DFT results

1. TiW6 in R-3m, #166, W_{Ti}×, 28-atom supercell, Ti-rich conditions: vdW-DF3-opt2 (remark: doubtful: it includes the strain energy of another functional's geometry) formation energy 0.57 eV
2. Hf4C2SiGe in P-6m2, #187: DFT-r2SCAN density of states within about 0.4 eV of the Fermi level 0.343 states/eV per atom
3. FePt2, (10-10) film, about 15 Å thick, with Os for the outermost Fe: TM net magnetic moment 1.03 μB/atom
4. (111) Cu3Au-type Ni3Sn surface, t_film = 8.5 Å: DFT-r2SCAN surface energy 1.55 J/m2
5. yttrium zirconate (Y2Zr2O7) in C2/m, #12, N_{O} (4-fold site), 1 of 21 replaced: DFT-r2SCAN substitution energy 5.65 eV
6. Ta8Mo in I4/mmm: PET-MAD-S 1.6 (machine-learned potential) volume 17.9 Å³/atom
7. Bi4Ge3O12 in I-43d, Cr substituting for Bi, 1 in 8: DFT-r2SCAN net spin moment of the cell 3 μB, largest spin moment on one atom 2.504 μB
8. ScMn2Al5 in I4/mmm, #139: WC density of states within about 0.4 eV of the Fermi level 0.506 states/eV per atom, spin polarisation near the Fermi level -17.60 %, largest spin moment on one atom 2.456 μB